Computed values

| crystal | symmetry | method | result | measured |
|---|---|---|---|---|
| Mo₂W₂Si₇Ge | I4mm | optPBE-vdW | density of electronic states g(E) within roughly 0.4 eV on either side of the Fermi level 0.154 states/eV per atom | - |
| MnPt | Pmma | LDA | density of electronic states g(E) within roughly 0.4 eV on either side of the Fermi level 0.759 states/eV per atom; largest atomic spin magnetic moment 3.591 Bohr magnetons | MnPt (tetragonal, P4/mmm): ordered moment = 4.3 μB (for Mn, 290 K) |